Computed values

tetragonal Ga2Se2Te in #109, Ge_{Ga} defect, on 1 of 16 sublattice sites
functional: DD-RSH-CAM
remark: doubtful
computed widest gap in the density of states around EF: 1.071 eV

hexagonal YbPt2B(11-20) in #180, 3.6 Å thin film
functional: DFT-r2SCAN
remark: doubtful
near-Fermi-level density of states (DOS, window half-width ≈ 0.2 eV): 2.160 states/eV per atom

rhombohedral PtAuAg2(11-20) in #166, 7.0 Å thin film
functional: DFT-PBEsol
surface formation energy: 1.46 J/m^2

Zr5BN4 in I4/m, Hf substituting for Zr (next to 1 B and 5 N), 1 in 15
functional: DFT-r2SCAN
length of lattice vector a: 7.353 angstrom
lattice constant c: 4.627 angstrom
average nearest-neighbor distance at the 6-coordinate dopant site: 2.292 angstrom
atomic volume change ΔΩ/Ω0: -0.254 %

SrSn2Ge2, film, in (11-20) orientation,, around 10 Å in thickness, indices relative to the ordered structure's axes, outermost Sn exchanged for Al
functional: DFT-PBEsol
computed energy gap: 0.00 eV

Sr2Fe2OSe2F2 in I4/mmm
functional: DFT-r2SCAN
maximum spin magnetic moment on a single atom: 3.435 Bohr magnetons

orthorhombic Pd3Te2(110) in #63, 11.1 Å thin film
functional: DFT-HSE06
remark: doubtful: it includes the strain energy of another functional's geometry
surface formation energy: 0.62 J/m^2

monoclinic ordered In0.5Al0.5Cl3 in #5
functional: HSE06+D3
mean atomic volume: 25.4 A^3/atom

orthorhombic Ga5AlP4Sb2 in #25, Si_{Sb} defect, on 1 of 8 sublattice sites
functional: DFT-HSE06
computed widest gap in the density of states around EF: 0.807 eV
computed HOMO-LUMO energy gap ΔEHL: 0.000 eV

tetragonal Nb8Ni in #139
functional: r²SCAN+rVV10
mean atomic volume: 17.1 A^3/atom

monoclinic ordered In0.375Ga0.125Al0.5N in #6
functional: DFT-r2SCAN
length of lattice vector a: 7.767 angstrom
unit cell dimension b: 3.255 angstrom
lattice constant c: 7.807 angstrom

rhombohedral Zr3O in #167, H_{O} defect, on 1 of 8 sublattice sites
functional: rSCAN
remark: doubtful: it includes the strain energy of another functional's geometry
substitution energy: 5.54 eV